Simulation summary

[DFT-r2SCAN] CoNi₂Sb₆ in P3̄1m: volume = 20.8 Å³ per atom
[DFT-r2SCAN] Ca₇Mg₅Sr in Imm2: volume = 35.4 Å³ per atom
[DFT-r2SCAN] BCuPt₂ in Cmcm: volume = 12.4 Å³ per atom
[r2SCAN+U+rVV10] Cl₉LiMn₂Rb₃ in P3̄m1: volume = 24.3 Å³ per atom
[DFT-r2SCAN] CuFr₄O₇Si₂ in P1̄: volume = 21.8 Å³ per atom
[DFT-r2SCAN] AsPtSe in P2₁3: volume = 19.3 Å³ per atom
[DFT-r2SCAN] Ag₂GaS₄Sn in I4̄: volume = 24.0 Å³ per atom
[DFT-r2SCAN] Au₄Ga₈SiSr in P4mm: volume = 19.4 Å³ per atom
[r2SCAN+rVV10] Na4BaSi2Se6 in C2: volume = 26.0 Å³ per atom
[DFT-r2SCAN] W4BeB3 in Pmm2: volume = 10.6 Å³ per atom
[r2SCAN+U] Fe₁₃O₃₀Ti₇ in P1: volume = 10.4 Å³ per atom
[DFT-r2SCAN] Co₅Pt₆W in Cmmm: volume = 13.7 Å³ per atom
[DFT-r2SCAN] Mn₂RhZn in F4̄3m: volume = 13.9 Å³ per atom
[DFT-r2SCAN] MnNb₂Ru in Fm3̄m: volume = 15.2 Å³ per atom
[DFT-r2SCAN] ordered Sn₀.₅Ge₀.₅S in Pmm2: volume = 23.2 Å³ per atom
[r2SCAN+rVV10] CeLa₃S₈Tl₄ in R3̄m: volume = 28.7 Å³ per atom
[DFT-r2SCAN] CuGe₂Mg₃Y₃ in P6̄2m: volume = 21.5 Å³ per atom
[DFT-r2SCAN] Au₃ScZr₂ in Cmmm: volume = 19.9 Å³ per atom
[DFT-r2SCAN] Nb3SiB in Cmcm: volume = 14.9 Å³ per atom
[DFT-r2SCAN] AgAl₂Y₃ in P4/mmm: volume = 23.6 Å³ per atom
[DFT-r2SCAN] Fe₆La₁₂Mg in Im3̄: volume = 29.1 Å³ per atom
[DFT-r2SCAN] BiIn2WO8 in Cmmm: volume = 13.0 Å³ per atom
[DFT-r2SCAN] MoV₁₁ in Immm: volume = 13.6 Å³ per atom
[r2SCAN+rVV10] C₁₆H₁₂F₃NO₃ in P1̄: volume = 9.6 Å³ per atom